Computed values

crystal & symmetry & case & method & result \\
\hline
Pb5S2Se3 & C2/m & - & LAK & theoretical bandgap 1.19 eV \\
RuIrGeSi & P4mm & - & LAK & N(E) within ~0.2 eV of E_F 0.420 states/eV per atom \\
K2LiBiCl6 (potassium lithium bismuth chloride) & P4/mmm & - & r²SCAN & electron effective mass 0.22 mₑ \\
ordered W0.5Mo0.5O3 & P21 & +3% strain applied along the [010] axis & GGA-PBEsol & lattice parameter a 3.874 angstrom; b-axis length 7.817 angstrom; length of lattice vector c 7.399 angstrom; density ρ 5.570 g/cm3; mean NN distance 1.788 angstrom \\